Compound, Symmetry, System, Theory, Remark, Result
B2 ruthenium aluminide, -, Au_Al, GGA-PBEsol, not checked against measurements, "elastic dipole P, with P_ij = P δ_ij (positive for expansion of the host) 6.4 eV"
C (carbon), Fd-3m, "Mg_C, most stable geometry for each charge state", HSE, -, "one third of the trace of the isotropic elastic dipole tensor, Tr(P)/3, in the -2 charge state with the Fermi energy at the valence-band edge (positive if the defect expands the lattice) 32.8 eV"
CaF2-type nickel disilicide, -, Sc_Ni, RPBE, not checked against measurements, "elastic dipole P, with P_ij = P δ_ij (positive for expansion of the host) 18.8 eV"
rock-salt TiN, Fm-3m, Mn on Ti's site, r²SCAN, not checked against measurements, "elastic dipole P, with P_ij = P δ_ij (positive for expansion of the host) 2.0 eV"